Simulation summary

Fe20Lu2Ta5V3 (I-4m2)
functional: DFT-r2SCAN
maximum local magnetic moment: 2.56 μB
spontaneous magnetization: 1.18 T
magnitude of the spin polarisation P at the Fermi energy: 14 %

Co16Mn9Si7 (Fm-3m)
functional: DFT-r2SCAN
maximum local magnetic moment: 3.26 μB
spontaneous magnetization: 1.43 T
magnitude of the spin polarisation P at the Fermi energy: 100 %
E(lowest non-FM order) − E(FM): 49 meV per magnetic atom

ZrCo2Rh5 (P4/mmm)
functional: DFT-r2SCAN
maximum local magnetic moment: 2.30 μB
spontaneous magnetization: 0.00 T
magnitude of the spin polarisation P at the Fermi energy: 0.00 %
E(lowest non-FM order) − E(FM): -35.7 meV per magnetic atom

La3Rh2Sb3 (R-3m)
functional: DFT-r2SCAN
remark: the magnetic order is undecided
maximum local magnetic moment: 0.09 μB
spontaneous magnetization: 0.02 T
magnitude of the spin polarisation P at the Fermi energy: 28 %
E(lowest non-FM order) − E(FM): 1 meV per magnetic atom

GeNiO6W (P321)
functional: r2SCAN+U
remark: the magnetic order is undecided
maximum local magnetic moment: 1.68 μB
spontaneous magnetization: 0.09 T
E(lowest non-FM order) − E(FM): -2 meV per magnetic atom

LiO4ScV (Cmcm)
functional: DFT-r2SCAN
maximum local magnetic moment: 0.69 μB
spontaneous magnetization: 0.00 T
E(lowest non-FM order) − E(FM): -3 meV per magnetic atom

MgNpO6Ru (P42nm)
functional: DFT-r2SCAN
maximum local magnetic moment: 1.17 μB
spontaneous magnetization: 0.00 T
E(lowest non-FM order) − E(FM): -19 meV per magnetic atom

CuGeO3 (copper germanate) (P21/c)
functional: r2SCAN+U
maximum local magnetic moment: 0.71 μB
spontaneous magnetization: 0.00 T
E(lowest non-FM order) − E(FM): -1 meV per magnetic atom